Simulation summary

Formula & System & Functional & Remark & Result \\
\hline
In-Ga-O in the amorphous phase (In:Ga at. ratio 2:1) & O atom (bonded to 3 In; 3.15 Å from the defect) at an O vacancy holding one H (charge -1; as H on metal; the missing O was bonded to 2 In and 1 Ga; nearest metals Ga at 1.9 Å, In at 2.1 Å, In at 2.3 Å, In at 3.2 Å and Ga at 3.3 Å) & HSE06 on r2SCAN geometries & such values missed their lab check; a learned potential made the glass; metals trap two of the electrons, and in HSE06 such forms are almost never as stable as charge +1 & quadrupole coupling C_Q of ¹⁷O 3.38 MHz \\
Mn substituting for Ti at the (131) twin boundary in C54 TiSi2 & 1.37 solute atoms per nm², with a the shortest axis and c the longest & LDA + Landauer transport & the same calculation in r2SCAN missed its lab check on pure metals' clean boundaries; what a magnetic solute adds depends strongly on the functional; the functionals differ on the solute's moment; may not be converged; its magnetic state is unsure & specific resistance added to the clean boundary's 0.010 fΩ m²; specific resistance 1.95 fΩ m²; mean electron reflection probability 54.9 %; Landauer conductance per area 0.2809 ×10¹⁵ S/m² \\
hydroxylated bixbyite Y2O3(111), with 3.1 bridging OH per nm² & surface Y atom (bonded to 5 O, and to 2 O of the adsorbate; 1.4 Å below the adsorbate-free surface's top heavy atom) beside reacted acetylacetone (enol) (split into C5H7O2 (on Y) and H (on O)), coverage 0.52 per nm² & r2SCAN ΔSCF on r2SCAN+rVV10 geometries & its lab check passed, but had no case like this; other products may be lower; less sure for a transition metal in a compound & core-level Y 3d5/2 binding-energy shift (relative to the substrate's own line) 0.66 eV; initial-state part of the Y 3d5/2 shift (relative to the substrate's own line) 0.63 eV; final-state (screening) part of the Y 3d5/2 shift (relative to the substrate's own line) 0.03 eV \\
O elimination from adsorbed RhO(chd), giving Rh(chd)* and O*, on Rh(100) & chd: 1,3-cyclohexadiene & optB88-vdW//rev-vdW-DF2 & the same calculation in rev-vdW-DF2 missed its lab check & activation barrier from the adsorbed reactant 0.21 eV \\